Simulation summary

HfTiCr4 in F-43m, neutral Hf-on-Ti antisite, 24-atom cell, from the pure elements by SevenNet-l3i5 (machine-learned potential) => E_form 0.03 eV
Al2CTa3 in P4132, Cd_Al, 1 of 8 replaced by r²SCAN+rVV10 => substitution energy E_sub 1.05 eV
PtS4Ti in P-3m1, Fe_Ti, 1 of 4 replaced by rev-vdW-DF2 => lattice parameter a 3.480 Å, cell length c 10.52 Å, doped-site bond distance d_avg, averaged over the 6 nearest neighbours 2.349 Å, ΔV/V (per-atom volumes) -2.662 %
PdAgSn2, (11-20) film, about 10 Å thick, with Bi for the outermost Sn by HSEsol => computed bandgap 0.00 eV
Cd2HgMg3Te6 in P3m1, V_Hg (q = 0), 48-atom cell, μ_i = μ_i(pure element) by HSE06 (remark: doubtful: it includes the strain energy of another functional's geometry) => E_form 2.82 eV
As2Li3Y, slab model of the (10-10) surface, thickness: approx. 11 Å, indexing: ordered cell, substitution: Na for outermost Li by HSE06 => computed bandgap 0.60 eV
Ag2HgS3SeSi in Cm by PBEsol => volume 22.4 Å³ per atom
BNi in Pnma, (001)-oriented surface, film 11.8 angstroms in thickness by PBEsol => specific surface energy 2.26 J/m^2